Calculated properties

r2SCAN run on YAs3O9 (Cc) finished: Bader volume averaged over Y sites = 12.9 Å³, Bader volume averaged over As sites = 8.1 Å³, Bader volume averaged over O sites = 18.3 Å³